Computed values

Q: What does HSE06 on r²SCAN geometries give for an O atom (neighbours Ga at 1.85 Å (which has 5 O), Zn at 2.07 Å (5 O), In at 2.12 Å (6 O); H at 2.16 Å; 2.16 Å from the defect) at interstitial H (charge 0; as H on metal; nearest metals Zn at 1.8 Å, Ga at 2.2 Å, Zn at 2.4 Å, Zn at 2.6 Å and Ga at 2.7 Å) in amorphous InGaZnO4 quenched at 3 K/ps (remark: a learned potential made the glass; this form is never the stable one in HSE06)?
A: The isotropic hyperfine interaction constant of the ¹⁷O nucleus is -31.2 MHz, the ¹⁷O HFC tensor principal value of least magnitude is -4.7 MHz, the ¹⁷O HFC tensor principal value of intermediate magnitude is -5.3 MHz and the largest-magnitude ¹⁷O A-tensor principal component is -83.7 MHz.

Q: What does HSE06 ΔSCF on r²SCAN+rVV10 geometries give for a C atom (in C3H9O3Si; bonded to 3 H and Si; one of 2 alike) of the adsorbed product of the step O-SiMe3* + O3 → O-SiMe2(OOOMe)* (earlier: SiMe3(NMe2) binds at O-H and loses NMe2 as HNMe2) on α-cristobalite SiO2(101) with 4.9 single silanols per nm² (coverage 0.61 per nm²) (remark: not checked against measurements; the product may have lower forms)?
A: The C 1s core-electron binding energy (CEBE) relative to that of C with 3 H and one Si as bonded neighbours in the free Me3SiNMe2 molecule is 0.18 eV.